Calculated properties

We ran PET-OMAD-S (machine-learned potential) on Ga5PSb4 (space group Cm) and found that its cell volume per atom is 26.6 Å^3/atom.

When AlNaTe₂ (space group P4̄m2) is calculated with PET-MAD-S 1.6 (machine-learned potential), the cell volume per atom is 34.1 Å^3/atom.

When Be₄Si₃CN₈ (space group C2) ([001] axis strained uniaxially by -2.4%) is calculated with GGA-PBEsol, the cell volume per atom is 8.0 Å^3/atom.

We ran r²SCAN+SOC on MoTaCN (space group Pmm2) and found that its cell volume per atom is 10.6 Å^3/atom.